Calculated properties

When unstrained Ag (Fm-3m) is measured, the band gap is 0 eV (a metal, no gap). When face-centered cubic elemental silver ((111) biaxial strain, ε = +0.75%) is calculated with MS-PBEl, the calculated band gap is 0.00 eV.

When MgPb2ZnSe4 in I-4, #82 is calculated with DD-r2SCANH, the calculated band gap is 1.72 eV.

When FrRb2Ag3Sb2 in R-3m, #166 is calculated with BEEF-vdW, the calculated band gap is 1.36 eV.

When Fe5Pt3 in I-4m2, #119 is calculated with optPBE-vdW, the calculated band gap is 0.00 eV.

When Lu8AsP3Sb4 in I4/mmm, #139 is calculated with r2SCAN, the calculated band gap is 0.00 eV.

We ran r2SCAN+rVV10 on HgAt2 in I-42d, #122 and found that its calculated band gap is 1.22 eV.

We ran LDA on TaMo4Se10 in P1 and found that its calculated band gap is 0.00 eV.

We ran vdW-DF3-opt1 on Zr2MoGe2 in P4/mbm, #127 (under biaxial strain of +3% in the (100) plane, other dimensions fixed) and found that its calculated band gap is 0.00 eV.

When Cd4SnTe5 in Imm2, #44 is calculated with GLLB-SC, the calculated band gap is 1.71 eV.

We ran N12 on CuHg2InS4 in Cm (-1.2% biaxial strain in the (100) plane) and found that its calculated band gap is 0.00 eV.

When Li2PbSnS2Se2 in P-421m is calculated with r2SCAN+rVV10, the calculated band gap is 2.14 eV.

We ran HSE06 on Cs2AgIrCl6 in Fm-3m, #225 and found that its calculated band gap is 2.19 eV.

When BeZn3Se2Te2 in Pmm2 is calculated with AM05, the calculated band gap is 1.38 eV.

We ran r2SCAN+rVV10 on a 2D slab of WMo2ReS8 (uniaxial strain of +2% parallel to the shortest primitive vector, no Poisson relaxation) and found that its calculated band gap is 0.00 eV.

We ran WC on SrNiH6 in R-3m, #166 and found that its calculated band gap is 1.79 eV.

When Co4Ru5 in I4/mmm, #139 (uniaxial strain ε = +2% along [110]) is calculated with PBEsol, the calculated band gap is 0.00 eV.